1. the gas-phase silylation Al(CH3)3 + Si2Cl6 → Al(SiCl3)(CH3)2 + SiCl3CH3: ωB97X-D3(BJ) activation entropy at 298 K and 1 bar relative to the separated reactants on the singlet surface -204.1 J/(mol K), zero-point energy correction to the activation enthalpy from separated reactants (singlet pathway) 9.0 kJ/mol
2. gas-phase dissociation As(NEtMe)2(OH) → As(NEtMe)2 + OH: r2SCAN-D4//ωB97X-D3(BJ) (remark: not checked against measurements) bond dissociation energy D_0 3.52 eV
3. tungsten carbide (WC) in P-6m2, scandium diffusion via vacancies, substituting for W, as a complex with a vacant W site: PBEsol on r2SCAN geometries (remark: the same calculation in r2SCAN missed its lab check; may not be converged with the cell's size) diffusion activation energy at constant vacancy concentration 3.29 eV
4. planar-constrained hexagonal h-GaN with 25% of the cations replaced by Zn and 25% by Sn, fully relaxed, single Ga₂₄Zn₁₂Sn₁₂N₄₈ SQS: HSE06 on r2SCAN+rVV10 geometries (remark: this method missed its lab check) computed electronic band gap (counting any defect levels) 1.07 eV
5. α-cristobalite SiO₂(101) slab bearing 4.9 single silanols (≡Si-OH) per square nanometer of surface, band of the Si-O stretch of OH bonded to Hf and Si (one mode per cell) at the reacting site after the step Hf-O-H* + HfCl4 → Hf-O-HfCl3* + HCl (earlier: HfCl4 binds at O-H and loses Cl as HCl, then H2O replaces the grafted group's Cl with OH, releasing HCl (three times)), 1.6 nm² supercell: r2SCAN+rVV10 (remark: not checked against measurements; the product may have lower forms; less sure, as it couples to atoms that were held) IR band intensity per simulation cell (electric field along the surface normal) 6.4 km/mol
6. I-substituted In₂O₃ (Ia-3, 2.08% of O atoms replaced, dopant density 9.5×10²⁰ cm⁻³), periodically repeated neutral dopants, lattice constants fixed at the undoped r2SCAN values: r²SCAN (remark: the same calculation in HSE06 missed its lab check) relative SOC correction to m_opt for the undoped host with rigid bands at the same electron concentration n 0.0 %
7. non-crystalline In–Ga–Zn oxide with [In]:[Ga]:[Zn] = 3:2:1, Zn atom (bonded to 4 O; 1.88 Å from the defect) at an O vacancy with one H 6.8 Å away (charge +1; as H on metal; the missing O was bonded to 2 In, 1 Ga and 1 Zn; the metals nearest to the vacant site are Zn at 1.9 Å, In at 1.9 Å, Ga at 2.3 Å, In at 2.5 Å and In at 3.4 Å): LAK on r2SCAN geometries (remark: such values missed their lab check; a learned potential made the glass; includes a lasting rearrangement of the glass) ⁶⁷Zn quadrupolar coupling constant C_Q 30.3 MHz
8. amorphous Si₄₄O₆₆ (SiOₓ, x = 1.5), one Ar atom, at one cell's bottleneck, in a ring of 7 Si and 5 O atoms, centred 2.28 Å from the nearest atom of the undisturbed glass, closest contact Ar to O 2.66 Å, at the transition state: r2SCAN+rVV10 (remark: the glass is a bond-switching model; the top is approximate, as no saddle converged) q_Bader(Ar) -0.02 e, maximum displacement magnitude among the glass matrix atoms 0.43 Å, strain energy stored in the glass 0.53 eV
9. (0001) face of beta-Si₃N₄ carrying 6.0 NH₂ sites and 6.0 NH sites per nm², band of the N-H stretch of hydrogen-bonded NH2 bonded to Hf and Si (the higher in wavenumber of 2 such; one mode per cell) at the reacting site after the step N-HfCl3* + NH3 → N-HfCl2(NH2)* + HCl (earlier: HfCl4 binds at N-H and loses Cl as HCl), 1.5 nm² supercell: rev-vdW-DF2 (remark: the product may have lower forms) average bond length for the stretching mode 1.033 Å
10. substitutional Ga on the Ta site in amorphous TaC, mean of the per-site values: PBEsol on r2SCAN geometries (remark: not checked against measurements; a learned potential made the glass; some hops end in hardly any well; some hops differ from the host atom's; other atoms move most in some hops; some hops don't start from their lowest state; only 2 sites gave a value; sites were chosen for an easy hop of the host's atom) vacancy-mechanism activation energy referenced to Ta self-diffusion, ΔEm − Eb with Eb positive for attraction -1.81 eV
11. rhombohedral BTO, Fe_Ti: r²SCAN on-site magnetic moment of Fe in the +2 charge state, integrated over the PAW sphere 2.38 μ_B, on-site magnetic moment of Fe in the +1 charge state, integrated over the PAW sphere 2.46 μ_B, on-site magnetic moment of Fe in the -1 charge state, integrated over the PAW sphere 4.08 μ_B, on-site magnetic moment of Fe in the -2 charge state, integrated over the PAW sphere 3.70 μ_B
12. antipolar Pbca phase of HfO₂ with Gd substituted on 6.25% of the cation sites and 1.56% of the O sites vacant for charge compensation, epitaxially strained to the (111) plane of the polar phase at +3% biaxial strain, in its own lowest-energy orientation, single Hf₃₀Gd₂O₆₃ SQS: LDA (remark: not checked against measurements) relative energy (polar Pca2_1 film = 0) -5.9 meV per formula unit
13. non-crystalline In–Ga–Zn oxide with [In]:[Ga]:[Zn] = 2:1:2, O atom (bonded to 2 Ga and 2 Zn; 3.02 Å from the defect) at interstitial H (charge +1; as a hydroxyl; nearest metals Ga at 2.4 Å, Zn at 2.4 Å, Ga at 2.9 Å, Zn at 3.0 Å and In at 3.3 Å): HSE06 on r2SCAN geometries (remark: such values missed their lab check; a learned potential made the glass) NQCC C_Q for ¹⁷O -3.89 MHz
14. polar orthorhombic (Pca21) HfO2 with Sc on 6.25% of the cation sites and V on 6.25% of the cation sites, stress-free, one quasi-random Hf28Sc2V2O64 cell, uniform polarization reversal with the polar and spacer layers swapping roles: LDA (remark: the same calculation in r2SCAN+rVV10 missed its lab check; another path to the same state is lower; real films switch at far lower fields) Ec,int from the path's maximum slope, forward direction 15.8 MV/cm, intrinsic coercive field for backward switching, from the steepest slope of the energy path 16.1 MV/cm
15. an O vacancy near the interface of amorphous HfO2 on amorphous In2O3, 0.6 Å into the amorphous In2O3 from interface 1, at a site bonded to 1 Hf + 2 In: r²SCAN (remark: one site in one model; one charge is only metastable; the glass itself may hold the carrier; the same calculation in HSE06 missed its lab check) thermodynamic charge-state transition energy (+1/0) measured from the valence band top of amorphous In₂O₃ 1.18 eV
16. H-terminated Ge(111) with one H per top-layer Ge atom, reaction Ge-H* + SiH3(NiPr2) → Ge-SiH3* + HNiPr2 (ligand exchange on a hydrogen-ended surface), surface cell area 1.25 nm²: RPBE//r2SCAN+rVV10 (remark: not checked against measurements) adsorption energy of the reactant before it reacts (negative values mean binding) 0.38 eV, reaction energy with both reactants and products at infinite separation -0.21 eV, energy of the adsorbed products relative to the separated reactants, before desorption 0.26 eV, product desorption energy -0.47 eV
17. gas-phase ligand exchange NiCp(NO) + AlH3 → NiH(NO) + AlH2Cp: ωB97M-V//ωB97X-D3(BJ) (remark: spin-contaminated) Eckart-barrier tunneling enhancement factor at the highest saddle point at 100 °C 1, Eckart-barrier tunneling enhancement factor at the highest saddle point at 200 °C 1, Eckart-barrier tunneling enhancement factor at the highest saddle point at 300 °C 1, Eckart-barrier tunneling enhancement factor at the highest saddle point at 400 °C 1
18. BiSbTe₃ in P2/m, C_Bi, alloy with ordered site occupancies: DD-RSH-CAM (remark: this method missed its lab check) q_max (stable charge states) 1 e, minimum stable charge q_min -1 e
19. gaseous Mo(CH3)3Cl: PBE0-D3(BJ)//ωB97X-D3(BJ) (remark: the singlet is spin-contaminated, so the true gap may be twice this) singlet–triplet gap (ES − ET) 42.7 kJ/mol
20. bare Rh(111) slab, Cl atom (bonded to Mo) of intact adsorbed MoCl5, coverage 1.01 × 10¹⁴ cm⁻²: r2SCAN on r2SCAN+rVV10 geometries (remark: includes a rearrangement of the slab) Bader atomic charge q(Cl) in the electronic ground state -0.50 e
21. non-crystalline In-Ga oxide of metal composition In:Ga = 1:5, In atom (bonded to 6 O at 2.12 to 2.25 Å), sample 6, generated by quenching, no defect introduced: r2SCAN with semicore states (remark: such values missed their lab check, which had only other elements; a learned potential made the glass) quadrupole coupling constant C_Q of ¹¹⁵In -122 MHz
22. Sc,Mo-codoped polar orthorhombic HfO₂ (Pca2₁) with 6.25% Sc and 3.12% Mo on the cation sites, stress-free, one SQS (Hf₂₉Sc₂MoO₆₄), homogeneous switching, polar layers become spacers and spacers become polar: PBEsol (remark: not checked against measurements) end-point energy difference of the switching path (final minus initial) at fixed dopant arrangement 1.8 meV per formula unit, Psp (half the switching charge along c) 54.1 μC/cm2
23. non-crystalline In-Ga oxide of metal composition In:Ga = 3:1, O atom (bonded to 2 In and 1 Ga at 1.85 to 2.13 Å) (the lower in coupling of 2 such), sample 6, generated by quenching, no defect introduced: LAK on r2SCAN geometries (remark: such values missed their lab check; a learned potential made the glass) NQCC C_Q for ¹⁷O 4.57 MHz
24. sapphire (aluminum oxide), Tiᵢ: r2SCAN with HSE06 band edges (remark: a lower state may be missing; less sure for a partly filled d or f shell; a charge may not be stable; the host's gap may be too narrow) charge-state transition level (0/2-) referenced to the VBM 7.93 eV, charge-state transition level (0/2-) under the CBM 0.18 eV
25. Si(001)-(2×1) surface covered with adsorbed hydrogen, those unreacted Si-H bonds that were held in place (14 per cell) around the step H* + H* → H2(g) (with one atom from each of two neighbouring top atoms that aren't dimerised (SiH-H and GeH-H); each site atom also has an outer H), 2.4 nm² supercell: finite-field PBEsol (remark: not checked against measurements; each bond is taken as a local mode) total infrared stretching intensity before the reaction step, polarised perpendicular to the surface 182 km/mol
26. cleavage of the Si–N bond by aqueous OH⁻ in the SiF₃-NHCH₃ cluster model of SiCN, explicit solvation by 3 further H2O, 1 mol/L etchant, second pathway other than the lowest identified, proceeding associatively: r2SCAN-D4/SMD//B3LYP-D4 (remark: this method missed its lab check; ωB97M-V's Si-N barriers are far below those from measured etch rates) Gibbs free energy barrier at 25 °C (largest rise from the reactants or any preceding minimum) 35.4 kJ/mol
27. reaction Ir(Me-amd)(CO)* → Ir(Me-amd)* + CO* on Si-terminated IrSi(011) (axes b < a < c) precovered with 15.3 Si per nm², 1.57 nm² cell, Me-amd: N,N'-dimethylacetamidinate: optB88-vdW//rev-vdW-DF2 (remark: the same calculation in rev-vdW-DF2 missed its lab check on clean surfaces' barriers; the surface itself rearranges; the layer rearranges into a higher form than its reference, and a lower one may exist; the layer is metastable) Ea,rev (from separately adsorbed products) 0.84 eV
28. vanadium disilicide (VSi₂) in P6₂22, freestanding 1.13 nm thick membrane with (10-10) surface orientation, made, [0001] transport at 300 K, 17-atomic-layer slab with two Si-terminated surfaces, each cleaved 0.64 Å above the underlying Si layer: PBEsol on rescaled r2SCAN geometries (remark: not checked against measurements; functionals differ widely on its moments) width-normalized ballistic conductance 5.03 G₀/nm, area-specific ballistic conductance G_bal/A 0.344 ×10¹⁵ S/m², per-area ballistic conductance ratio (G/A)/(G/A)_bulk 0.787, σ/σ_bulk in the constant relaxation time approximation with τ = τ_bulk 0.332
29. 4H-silicon carbide, Cl_C–Mg_Si pair, 4H structure, net charge +1, at the C position with 4 Si atoms 1.89 Å away and the Si position with 4 C atoms 1.89 to 1.90 Å away: r²SCAN (remark: such values missed their lab check) initial-state chemical shift of the C 1s binding energy with respect to the defect-free host, averaged over 3 atoms located 2.5 Å from the center of the defect -0.88 eV, initial-state chemical shift of the Si 2p binding energy with respect to the defect-free host, averaged over 2 atoms located 2.8 Å from the center of the defect 1.36 eV, initial-state shift in Si 2p core-electron binding energy (ΔCEBE) from its perfect-crystal value, for a single atom 2.9 Å from the defect center 1.42 eV, initial-state shift in C 1s core-electron binding energy (ΔCEBE) from its perfect-crystal value, for a single atom 3.3 Å from the defect center 0.66 eV, initial-state chemical shift of the Si 2p binding energy with respect to the defect-free host, averaged over 2 atoms located 3.6 Å from the center of the defect -0.02 eV, initial-state shift in Si 2p core-electron binding energy (ΔCEBE) from its perfect-crystal value, for a single atom 3.7 Å from the defect center -0.01 eV
30. non-crystalline In-Zn oxide of metal composition In:Zn = 2:1, O atom (neighbours Zn at 1.92 Å (which has 3 O), In at 2.14 Å (6 O), In at 2.16 Å (4 O), Zn at 2.16 Å (4 O); 2.55 Å from the defect) at an O vacancy with one H 2.6 Å away (charge 0; as H on metal; the missing O was bonded to 3 In and 1 Zn; the metals nearest to the vacant site are In at 1.8 Å, Zn at 1.9 Å, In at 2.2 Å, In at 2.7 Å and In at 3.4 Å): LAK on r2SCAN geometries (remark: not checked against measurements; a learned potential made the glass; the structure isn't a minimum in HSE06; it may ionize in a larger cell; this form is never the stable one in HSE06) isotropic component of the ¹⁷O hyperfine tensor -41.7 MHz, ¹⁷O hyperfine principal value (smallest in magnitude) -32.4 MHz, intermediate-magnitude principal value of the ¹⁷O hyperfine tensor -32.9 MHz, largest-magnitude ¹⁷O A-tensor principal component -59.9 MHz
31. magnesium- and tantalum-codoped wurtzite GaN, with 4.17% and 2.08% of cation sites occupied, respectively, σ = 0, Ga₄₅Mg₂TaN₄₈ SQS (one configuration), homogeneous P reversal, wurtzite → h-BN-like → inverted wurtzite: HSE06 on r2SCAN+rVV10 geometries (remark: not checked against measurements) polarization switching barrier 433.5 meV per formula unit
32. amorphous In-Zn oxide (In:Zn = 5:1), O atom (bonded to 4 In at 2.09 to 2.38 Å), defect-free, quenched sample 5: r2SCAN with semicore states (remark: such values missed their lab check; a learned potential made the glass) NQCC C_Q for ¹⁷O 3.24 MHz